We ran PBE0-D3(BJ)//ωB97X-D3(BJ) on the gas-phase dissociative electron attachment e⁻ + RuCp(allyl) → Ru(allyl)⁻ + Cp (remark: not checked against measurements; a ground state's spin is unsure; lacks the spin-orbit correction) and found that its thermochemical threshold energy at 0 K is 3.91 eV. We ran ωB97M-V//ωB97X-D3(BJ) on the gas-phase dissociative electron attachment e⁻ + BH2(AsH3) → BH(AsH3) + H⁻ (remark: not checked against measurements; a ground state's spin is unsure; a species has a lower, rearranged form; the neutral has a lower form) and found that its thermochemical threshold energy at 0 K is 3.57 eV. We ran ωB97M-V//ωB97X-D3(BJ) on the gas-phase dissociative electron attachment e⁻ + RhCp(C2H4)(CO) → RhCp(CO)⁻ + C2H4 (remark: not checked against measurements) and found that its thermochemical threshold energy at 0 K is 0.44 eV. When the CFI2 + Br⁻ channel of DEA to gaseous CFBrI2 is calculated with r²SCAN-D4//ωB97X-D3(BJ) (remark: not checked against measurements), the thermochemical threshold energy at 0 K is -1.02 eV. When the NI + O⁻ channel of DEA to gaseous NOI is calculated with ωB97M-V//ωB97X-D3(BJ) (remark: not checked against measurements), the thermochemical threshold energy at 0 K is 3.96 eV. We ran B2GP-PLYP-D3(BJ)//ωB97X-D3(BJ) on the gas-phase dissociative electron attachment e⁻ + HfEt(NMe2)2 → HfEt(NMe2) + NMe2⁻ (remark: not checked against measurements; the spin-orbit correction may lower a closed shell slightly too much) and found that its thermochemical threshold energy at 0 K is 3.42 eV. We ran PBE0-D3(BJ)//ωB97X-D3(BJ) on the electron-induced heterolytic cleavage SnHBr3 → SnBr3⁺ + H⁻ in the gas phase (remark: not checked against measurements) and found that its thermochemical threshold energy at 0 K is 10.34 eV. When the gas-phase ion-pair formation e⁻ + HNEt2 → CH3CH2NHCH2CH2⁺ (rearranged) + H⁻ + e⁻ (parent molecule: diethylamine) is calculated with ωB97M-V//ωB97X-D3(BJ) (remark: not checked against measurements), the thermochemical threshold energy at 0 K is 8.26 eV. When the gas-phase dissociative electron attachment e⁻ + AlEt2Cl → AlEtCl + C2H5⁻ is calculated with r²SCAN-D4//ωB97X-D3(BJ) (remark: not checked against measurements), the thermochemical threshold energy at 0 K is 3.39 eV. When the gas-phase dissociative ionization e⁻ + SnH2Me → SnH2⁺ (as loosely held pieces) + CH3 + 2 e⁻ is calculated with PBE0-D3(BJ)//ωB97X-D3(BJ) (remark: not checked against measurements), the thermochemical threshold energy at 0 K is 9.51 eV. When the gas-phase dissociative ionization e⁻ + GaCpCl2 → GaCl2 + Cp⁺ + 2 e⁻ is calculated with r²SCAN-D4//ωB97X-D3(BJ) (remark: not checked against measurements), the thermochemical threshold energy at 0 K is 10.70 eV. We ran CCSD(T)//ωB97X-D3(BJ) on the gas-phase dissociative ionization e⁻ + Me-amd → CH3NCCH3 + NMe⁺ (rearranged) + 2 e⁻ (parent molecule: the neutral radical of the N,N'-dimethylacetamidinato ligand) (remark: not checked against measurements) and found that its thermochemical threshold energy at 0 K is 11.02 eV.